First-principles data

Compound  Space group  System  Theory  Mean radial shift ⟨Δr⟩ of the defect's first neighbours (negative if inward) [Å]  Maximum atomic displacement in the host lattice [Å]
ordered Hf0.5Ti0.5GeO4  Imm2, orthorhombic  neutral oxygen vacancy (VO) (site 1 of 4), 24-atom cell  HSE06  0.013  0.279